{"formula": "SrZrSe3", "sg": "Pnma", "xc": "r2SCAN+rVV10 and r2SCAN", "mean longitudinal optical phonon energy [meV]": 25}
{"formula": "Ga2CaS4", "sg": "Fddd, no. 70", "xc": "r²SCAN", "mean longitudinal optical phonon energy [meV]": 36}